Simulation summary

| Formula | Symmetry | Theory | θ_D from the mean sound velocity [K] |
|---|---|---|---|
| orthorhombic Ru3PtAl4 | Pmmm | DFT (PBEsol) | 486.9 |
| orthorhombic La3PS2 | Immm | DFT (PBEsol) | 324.6 |
| orthorhombic WPdPt | Cmcm | DFT (PBEsol) | 353.8 |
| rhombohedral ordered Ge0.125Si0.875 | R3 | r2SCAN meta-GGA | 610.2 |
| tetragonal CuAgCl2 | P-4m2 | DFT (PBEsol) | 120.2 |
| tetragonal Na2AlGaSe4 | I-4 | PET-OMAD-S (machine-learned potential) | 188.1 |
| SrYF5 | P-1 | DFT (PBEsol) | 341.7 |
| Au2SnSb | R3m | DFT (PBEsol) | 132.5 |